DFT results

W3Mo5 [Amm2, orthorhombic] / r²SCAN / unscreened plasma energy of free electrons 7.06 eV / lowest plasmon 10.85 eV / sunlight absorbed by an opaque piece 35 % / daylight through a 10 nm film 15 % / width of hyperbolic range 0.00 eV / mean interband ε2 from 800 to 2500 nm 21
Sr2Pt3Ga4Al [P-4m2] / r²SCAN / unscreened plasma energy of free electrons 4.88 eV / least unscreened plasma energy over polarisations 2.86 eV / lowest plasmon 13.40 eV / plasmonic quality −ε1/ε2 at 633 nm 0.66 / sunlight absorbed by an opaque piece 34 % / daylight through a 10 nm film 33 %